Simulation summary

Calculations on bond scission in CoH(PF₃)₄* to give CoH(PF₃)₃* and PF₃* on the CoSi(100) slab terminated by Co and Si and precovered with silicon at 15.4 atoms/nm² (1.56 nm² cell) with rev-vdW-DF2 (remark: the layer is metastable; a lower path, on which other bonds change too, may exist) yield a dTS(Co-P), breaking bond of 3.13 angstrom, a transition-state imaginary-mode wavenumber with immobile slab atoms, sign dropped of 80 cm⁻¹, a net charge on the adsorbate at the saddle point (Bader partitioning) of -0.47 e and a ΔE_ZPE‡ for the forward reaction of -0.07 eV.